DFT results

## B₂InMo₄P in P6̄m2
optB88-vdW results
volume: 14.1 Å³ per atom

## Al₂GaN₂P in I4̄m2
revTPSS results
remark: doubtful: it includes the strain energy of another functional's geometry
energy of formation: -0.62 eV per atom

## ScRhCu2 in P4/mmm
PBEsol results
remark: doubtful
mean Fermi velocity: 4.714 10⁵ m/s

## RbSrMg4 in F-43m
LDA results
volume: 31.0 Å³ per atom

## AtH₂Na₃ in I4/mmm
r²SCAN+D3(BJ) results
volume: 20.3 Å³ per atom

## CaCoH₆Na in F4̄3m
r2SCAN results
density: 2.541 g/cm³
mean distance to the nearest neighbour: 1.739 Å
lattice constant a: 6.944 Å
mean distance from the Na site to its 12 nearest neighbours: 2.463 Å

## PtAg4Sn in C2/m
PET-OMat-S (machine-learned potential) results
remark: without LO-TO splitting
top optical phonon: 166 cm⁻¹

## BaAg2Ga3 in P6/mmm
PBEsol results
lowest optical phonon at the zone centre (negative if imaginary): 59.16 cm⁻¹
resistivity from phonons at 300 K (in the basal plane): 24.75 μΩ cm
resistivity from phonons at 300 K (along c): 17.98 μΩ cm
electron-phonon coupling constant λ: 0.655
electrons' mean free path at 300 K: 6.340 nm

## Ag2CoSiO4 in I-42m
N12 results
volume: 12.6 Å³ per atom

## CaCdCl₂O₂Pb in Cm
DD-r²SCANH results
computed smallest direct gap: 5.160 eV

## Mg₄P₆SSb₁₂ in I4̄3m
MS1 results
density of states within about 0.4 eV of the Fermi level: 0.366 states/eV per atom

## CoFeLa₂O₆ in R3̄
PBEsol results
lowest optical phonon at the zone centre (negative if imaginary): 55.34 cm⁻¹

## Al₂Ga₂SSe₄Te in Pm
r²SCAN+D3(BJ) results
mean electron mass: 0.18 electron masses

## Bi₃O₂S₃ in I4/mmm, (001)-plane biaxial strain: +1.6%
HSE06+D3(BJ) results
computed band gap: 0.75 eV

## Cd₃PbSe₄ in R3m, using the Cd₃HgSe₄ cell parameters
r2SCAN results
computed band gap: 1.22 eV

## Co₂Ir₂Ni in Cm
r2SCAN results
net moment: 1.12 μB per atom